DFT (PBE) gives Cd₆SeSTe₄ (C222) a formation energy per atom of -0.50 eV atom⁻¹. MACE-MPA-0 (machine-learned potential) predicts that CaBaZr2O6 (P4/mmm) has a formation energy per atom of -3.30 eV atom⁻¹. DFT-LDA predicts that rhombohedral PtCdCl$_6$ (R$\bar{3}$m) (remark: doubtful: it includes the strain energy of another functional's geometry) has a formation energy per atom of -0.84 eV atom⁻¹. RPBE gives ScSn2NbO6 (Amm2) (remark: doubtful: it includes the strain energy of another functional's geometry) a formation energy per atom of -2.14 eV atom⁻¹. SevenNet-l3i5 (machine-learned potential) predicts that tetragonal Hf$_2$InAuO$_6$ (P4/mmm) has a formation energy per atom of -2.06 eV atom⁻¹. When WTe2 (Pmn21) is measured, the formation enthalpy is -38 kJ/mol (single crystal, 298.15 K, fluorine combustion calorimetry). PET-MAD-S 1.6 (machine-learned potential) gives cubic tungsten ditelluride (Pa$\bar{3}$) (remark: doubtful: it includes the strain energy of another functional's geometry) a formation energy per atom of 0.37 eV atom⁻¹. As measured, SiO2 (phase not stated) has a formation enthalpy of -910.9 kJ/mol (298.15 K, solid). SevenNet-l3i5 (machine-learned potential) gives hexagonal silica (P6$_2$22) a formation energy per atom of -2.79 eV atom⁻¹. DFT-LDA gives LuScO2Cl2 (P4mm) (remark: doubtful: it includes the strain energy of another functional's geometry) a formation energy per atom of -3.25 eV atom⁻¹. MACE-MPA-0 (machine-learned potential) predicts that orthorhombic Zn$_3$Mg$_2$O$_5$ (Imm2) has a formation energy per atom of -2.05 eV atom⁻¹. r2SCAN meta-GGA predicts that trigonal GeIn$_3$SbSe$_7$ (P3m1) (remark: doubtful: it includes the strain energy of another functional's geometry) has a formation energy per atom of -0.47 eV atom⁻¹. DFT (PBE) gives monoclinic Sn$_3$Si$_5$ (Pm) a formation energy per atom of 0.14 eV atom⁻¹. RPBE predicts that HfGeO4 (P-4m2) (remark: doubtful: it includes the strain energy of another functional's geometry) has a formation energy per atom of -2.14 eV atom⁻¹. MACE-MPA-0+D3(BJ) (machine-learned potential) predicts that Ba2BiTaO6 (Amm2) (started as Amm2) has a formation energy per atom of -2.68 eV atom⁻¹. PBE+D3(BJ) gives spinel CdLu$_2$S$_4$ (remark: doubtful: it includes the strain energy of another functional's geometry) a formation energy per atom of -1.76 eV atom⁻¹. DFT (PBE) predicts that Ag8SbAs3 (Amm2) has a formation energy per atom of 0.11 eV atom⁻¹. PET-OMat-S (machine-learned potential) predicts that tetragonal Au$_3$Sn (I4/mmm) has a formation energy per atom of -0.06 eV atom⁻¹.